{"compound": "indium phosphide", "space_group": "F-43m, #216", "system": "lithium interstitial at a coherent twin boundary (CTB) lying on (111), rotation twin, q = +1", "method": "r2SCAN (VASP)", "remark": "not checked against measurements; uncertain by about 0.005 eV from the potential step across the fault", "segregation energy (on the lowest site in the fault, negative if bound, from the side of the polar fault on which the guest's energy is lower) [eV]": 0.006, "segregation energy (on the lowest site near the fault, negative if bound, from the side of the polar fault on which the guest's energy is lower) [eV]": -0.004}
{"compound": "C", "space_group": "Fd-3m", "system": "As on C's site at the intrinsic stacking fault on (111), charge 0, with its carrier, as in a heavily doped crystal", "method": "HSE06 on r2SCAN geometries (VASP)", "remark": "not checked against measurements; the cell has little or no gap", "segregation energy (on the site nearest the fault plane, negative if bound) [eV]": -0.241}
{"compound": "Cu substituted for a single top-layer N atom at the (100) face of TiN", "system": "off-site relaxation of Cu", "method": "RPBE on rescaled rev-vdW-DF2 geometries", "remark": "the same calculation in rev-vdW-DF2 missed its lab check on pure metals; reference state: run without spin, though it may be magnetic", "segregation energy (from the like site 4.3 Å deep, negative if this site is favored) [eV]": -2.80}
{"compound": "boron phosphide", "space_group": "F-43m, #216", "system": "substitutional Zr solute on the B site at a coherent (111) twin boundary, rotation twin, q = +1", "method": "PBEsol on rescaled r2SCAN geometries (VASP)", "remark": "not checked against measurements; uncertain by about 0.005 eV from the potential step across the fault", "segregation energy (on the site nearest the fault plane, negative if bound, from the side of the polar fault on which the guest's energy is lower) [eV]": 0.275, "segregation energy (on the lowest site near the fault, negative if bound, from the side of the polar fault on which the guest's energy is lower) [eV]": -0.050}
{"compound": "Ti", "space_group": "P63/mmc", "system": "Cd on Ti's site at the top of the slip by 1/3[-12-10] on (10-10)", "method": "r2SCAN", "remark": "not checked against measurements; this method probably overstates the magnetism", "segregation energy (on the site nearest the fault plane, negative if bound) [eV]": -0.140, "segregation energy (on the lowest site near the fault, negative if bound) [eV]": -0.204}
{"compound": "AlSb", "space_group": "F-43m", "system": "C on Sb's site at the intrinsic stacking fault on (111), charge -1", "method": "PBEsol on rescaled r2SCAN geometries (VASP)", "remark": "not checked against measurements; uncertain by about 0.005 eV from the potential step across the fault", "segregation energy (on the site nearest the fault plane, negative if bound, from the side of the polar fault on which the guest's energy is lower) [eV]": 0.034, "segregation energy (on the lowest site near the fault, negative if bound, from the side of the polar fault on which the guest's energy is lower) [eV]": 0.012}
{"compound": "Ag", "space_group": "Fm-3m", "system": "Zn on Ag's site at the coherent twin boundary on (111)", "method": "RPBE on rescaled r2SCAN geometries (VASP)", "remark": "not checked against measurements", "segregation energy (on the site nearest the fault plane, negative if bound) [eV]": -0.009}
{"compound": "zirconium nitride", "space_group": "Fm-3m, #225", "system": "F replacing N at the metal-centered coherent twin boundary (cations on the twin plane), (111),", "method": "PBEsol on r2SCAN geometries", "remark": "not checked against measurements; the reference site may not be converged", "segregation energy (on the site nearest the fault plane, negative if bound) [eV]": 0.033, "segregation energy (on the lowest site near the fault, negative if bound) [eV]": 0.033}
{"compound": "Hf_Al in NiAl(100) (Al-terminated, top-plane site)", "method": "rev-vdW-DF2", "remark": "this method missed its lab check on pure metals", "segregation energy (from the like site 5.7 Å deep, negative if this site is favored) [eV]": -0.61}
{"compound": "cadmium selenide", "space_group": "P63mc, #186", "system": "oxygen on a selenium site at an I2-type (0001) stacking fault, in the q = 0 charge state", "method": "HSE06 on r2SCAN geometries (VASP)", "remark": "not checked against measurements", "segregation energy (on the site nearest the fault plane, negative if bound) [eV]": 0.028, "segregation energy (on the lowest site near the fault, negative if bound) [eV]": -0.001}
{"compound": "Al3Sc", "space_group": "Pm-3m", "system": "Cu on Sc's site at the coherent twin boundary on (111), a mirror twin", "method": "RPBE on rescaled r2SCAN geometries (VASP)", "remark": "not checked against measurements; the reference site may not be converged", "segregation energy (on the site nearest the fault plane, negative if bound) [eV]": -0.117, "segregation energy (on the lowest site near the fault, negative if bound) [eV]": -0.186}
{"compound": "iridium", "space_group": "Fm-3m, #225", "system": "Al_Ir at the unstable stacking fault along the 1/6[11-2] slip path on (111)", "method": "PBEsol on r2SCAN geometries", "remark": "not checked against measurements", "segregation energy (on the site near the fault that is lowest in r2SCAN, but not in this method, negative if bound) [eV]": -0.084}
{"compound": "boron arsenide", "space_group": "F-43m, #216", "system": "copper interstitial at a coherent twin boundary (CTB) lying on (111), rotation twin, q = +1", "method": "HSE06 on r2SCAN geometries (VASP)", "remark": "not checked against measurements; uncertain by about 0.005 eV from the potential step across the fault", "segregation energy (on the lowest site in the fault, negative if bound, from the side of the polar fault on which the guest's energy is lower) [eV]": 0.010, "segregation energy (on the lowest site near the fault, negative if bound, from the side of the polar fault on which the guest's energy is lower) [eV]": -0.007}
{"compound": "Rh", "space_group": "Fm-3m", "system": "Mg on Rh's site at the coherent twin boundary on (111)", "method": "RPBE on r2SCAN geometries", "remark": "not checked against measurements", "segregation energy (on the site near the fault that is lowest in r2SCAN, but not in this method, negative if bound) [eV]": -0.069}
{"compound": "germanium", "space_group": "Fd-3m, #227", "system": "Co interstitial at the (111) ISF, in the q = +1 charge state", "method": "PBEsol on r2SCAN geometries", "remark": "not checked against measurements", "segregation energy (on the lowest site in the fault, negative if bound) [eV]": -0.312}
{"compound": "hafnium nitride", "space_group": "Fm-3m, #225", "system": "Cl replacing N at the metal-centered coherent twin boundary (cations on the twin plane), (111),", "method": "RPBE on r2SCAN geometries", "remark": "not checked against measurements; the reference site may not be converged", "segregation energy (on the site nearest the fault plane, negative if bound) [eV]": -0.178}
{"compound": "one As atom filling a single Zr vacancy 1.1 Å beneath the Si-terminated (021) facet of ZrSi2", "system": "axis convention c < a < b, As does not stay on the substitutional site", "method": "r2SCAN+rVV10 on rescaled rev-vdW-DF2 geometries", "remark": "the same calculation in rev-vdW-DF2 missed its lab check on pure metals; metastable, as a structure with a displaced host atom lies lower; reference state: metastable, as a structure with a displaced host atom lies lower", "segregation energy (from the like site 4.6 Å deep, negative if this site is favored) [eV]": -0.86}
{"compound": "tantalum", "space_group": "Im-3m, #229", "system": "P_Ta at the unstable stacking fault along the 1/2[1-11] slip path on (110)", "method": "RPBE on r2SCAN geometries", "remark": "not checked against measurements", "segregation energy (on the site nearest the fault plane, negative if bound) [eV]": -0.670}
{"compound": "ruthenium", "space_group": "P63/mmc, #194", "system": "substitutional Pt solute on the Ru site at a coherent (10-11) twin boundary", "method": "RPBE on r2SCAN geometries", "remark": "not checked against measurements; the reference site may not be converged", "segregation energy (on the tighter site in the fault plane, negative if bound) [eV]": -0.014, "segregation energy (on the lowest site near the fault, negative if bound) [eV]": -0.050}
{"compound": "W", "space_group": "Im-3m", "system": "V on W's site at the top of the slip by 1/2[11-1] on (112)", "method": "RPBE on r2SCAN geometries", "remark": "not checked against measurements", "segregation energy (on the site nearest the fault plane, negative if bound) [eV]": 0.069}